According to one-shot HSE06 on r2SCAN+rVV10 orbitals and geometries, a free-standing (001) film of 6 cation layers cut from polar orthorhombic (Pca21) HfO2 (polar axis c, with 2 HCl taken up on each face per 26 Å² cell, faces named by its polarization as cut) (remark: not checked against measurements) has a parent bulk phase energy with the monoclinic (P21/c) bulk set to zero of 71.9 meV per cation.
According to one-shot HSE06 on r2SCAN+rVV10 orbitals and geometries, a free-standing Hf0.5Zr0.5O2 slab (parent phase: tetragonal P42/nmc, orientation: (100), cation layers: 8) (indexed on a 3.6 × 3.6 × 5.2 Å cell, Hf and Zr in alternate planes, with 3 H2O taken up on each face per 37 Å² cell) (remark: not checked against measurements) has a parent bulk phase energy with the monoclinic (P21/c) bulk set to zero of 125.5 meV per cation.
According to r2SCAN+rVV10, a free-standing ZrO2 slab (parent phase: tetragonal P42/nmc, orientation: (001), cation layers: 6) (indexed on a 3.6 × 3.6 × 5.2 Å cell, with 1 HF taken up on each face per 26 Å² cell) (remark: not checked against measurements) has a parent bulk phase energy with the monoclinic (P21/c) bulk set to zero of 60.9 meV per cation.